| crystal | space group | case | observed | functional | remark | result |
|---|---|---|---|---|---|---|
| SrAu6Ge | R-3m | (11-20) surface, 10.3 Å film | - | PET-OMat-S (machine-learned potential) | - | surface energy σ 0.6 J/m2 |
| monoclinic NaO₄I | C2/c | (001) face, film thickness 8.8 Å | - | revTPSS | doubtful: it includes the strain energy of another functional's geometry | surface energy σ 0.1 J/m2 |
| rhombohedral intermetallic Zr₂NiIr₃ | R3̄m | - | - | GGA-PBEsol | - | formation energy from the elements -0.7 eV per atom |
| orthorhombic intermetallic Y₂ScAu | Imm2 | (100) face, film thickness 5.4 Å | - | r²SCAN | - | surface energy σ 1.3 J/m2 |
| Ag6Ni2RhAu3 | Cmmm | - | - | PET-OMat-S (machine-learned potential) | - | speed of sound (shear waves, polycrystal) 1.623 km/s; ΘD (elastic) 214.8 K |
| MnGeO3 | Cmcm | - | MnGeO3 (orthorhombic, Pbca): ordered moment 4.27 μB (for Mn, 1.1 K, Mn II site) | r²SCAN | not the ground state | maximum spin magnetic moment on a single atom 4.543 Bohr magnetons |
| RuCoNi | C2/m | - | - | HISS | - | mean density of states in a window of roughly ±0.2 eV centred on EF 0.280 states/eV per atom; near-EF spin polarization -15.96 %; maximum spin magnetic moment on a single atom 2.075 Bohr magnetons |
| cubic PbGa₂O₄ (lead gallium oxide) | Fd3̄m | - | - | r²SCAN | - | electron effective mass 1.59 m_e |
| trigonal Rb₂MgFeH₆ (rubidium magnesium iron hydride) | P3̄m1 | - | - | AM05 | - | c44 6.52 GPa; Poisson's ratio (Hill) 0.239; longitudinal sound speed in the polycrystalline material 3.778 km/s; speed of sound (shear waves, polycrystal) 2.212 km/s; ΘD (elastic) 294.9 K |
| marrite (AgPbAsS₃) | - | (001) face, film thickness 10.9 Å | - | HSE | - | calculated electronic band gap 2.4 eV |
| tetragonal Ti₆C₂O | P4₂/mnm | - | - | MACE-MPA-0 (machine-learned potential) | - | bulk modulus B 208 GPa |
| monoclinic Ca₂LaYGa₄Si₄ | C2/m | - | - | GGA-PBEsol | - | volume 21 Å^3/atom |